Computed values

orthorhombic W2O3(PO4)2 in #62, element: O / r2SCAN+U / surface oxygen vacancy formation energy: 3.30 eV
tetragonal Ga2SiTe in #122 / r2SCAN+rVV10 / modulus of elasticity in shear: 36 GPa / modulus of elasticity in tension: 89 GPa
orthorhombic TlAgMgCdSe4 in #17 / DFT (r2SCAN) / formation energy: -0.67 eV/atom
orthorhombic Ba2SiO4 in Pnma / hybrid DFT (HSE06) / calculated band gap: 6.42 eV
orthorhombic Zn7In2As2Se7 in #22 / DFT (r2SCAN) / shallow-donor binding energy in the hydrogenic effective-mass approximation: 11.9 meV / effective Bohr radius of a hydrogenic donor: 55.6 Å / static permittivity ε_s in the screened Coulomb potential of a point charge: 10.8
monoclinic LiZr2N3 in #12 / DD-r2SCANH with spin-orbit coupling / excess of the smallest direct bandgap over the fundamental bandgap at the DD-r2SCANH level: 0.25 eV
tetragonal BaLuHO2 in #123 / DFT (r2SCAN) / volume per atom: 15.4 A^3/atom
quartz-type germanium dioxide / DFT (r2SCAN) / magnetic moment: 0.00 Bohr magnetons per atom
monoclinic LiInSi2N4 in #7 / DFT (r2SCAN) / B_0: 167 GPa
orthorhombic NiRh2 in #71, (110)-oriented surface / DFT (r2SCAN) / surface energy σ: 2.03 J/m²
BaAcSiO3N in P21/c / DFT (r2SCAN) / density: 6.91 g/cm3 / formation energy ΔE_cp relative to the most competing phases: 14 meV atom⁻¹ / E_coh per atom: 6.24 eV/atom
monoclinic Ca8Ta16O31 in #6 / DFT (r2SCAN) / calculated band gap: 1.32 eV